formula & space group & case & method & V/N [Å³ per atom] \\
\hline
Cs3AsS3 & R3m & - & r2SCAN & 35.7 \\
Pt-Ni compound PtNi & #166 & +1% (11$\bar{2}$0) biaxial strain & PBEsol & 13.2 \\
lutetium bismuth telluride (Lu$_2$BiTe) & #166 & - & r2SCAN & 28.7 \\
BeZn$_5$SSe$_5$ & #6 & - & MACE-MPA-0+D3(BJ) (machine-learned potential) & 21.2 \\
W-Pd-Ag compound WPd$_2$Ag & #123 & - & PET-MAD-S 1.6 (machine-learned potential) & 15.6 \\
chalcopyrite MgSiAs$_2$ & - & +3% (001) biaxial strain & r2SCAN+D3(BJ) & 23.3 \\
Al$_2$Sn$_2$Se$_3$S & #42 & - & PBEsol & 24.8 \\
cesium cobalt phosphide (CsCo$_2$P$_2$) & #139 & -0.8% strain applied along the [001] axis & PET-OMat-S (machine-learned potential) & 20.1 \\